r2SCAN-D4//ωB97X-D3(BJ) predicts that gaseous 4-MeC6H4NH2 (name: 4-methylaniline) has an adiabatic ionization energy of 7.15 eV.
CCSD(T)//ωB97X-D3(BJ) gives gaseous AlH2(NH2) (name: amidodihydridoaluminium) (remark: not checked against measurements) an adiabatic ionization energy of 9.53 eV.
r2SCAN-D4//ωB97X-D3(BJ) gives gaseous InCl(OiPr) (name: chloro(isopropoxo)indium) (remark: not checked against measurements; the ion is at best metastable) an adiabatic ionization energy of 7.53 eV.
r2SCAN-D4//ωB97X-D3(BJ) predicts that gaseous TiCl3Br (name: bromotrichlorotitanium) (remark: not checked against measurements) has an adiabatic ionization energy of 10.65 eV, a vertical electron affinity of 1.95 eV, an adiabatic electron affinity of 2.48 eV and an anion vertical detachment energy of 2.79 eV.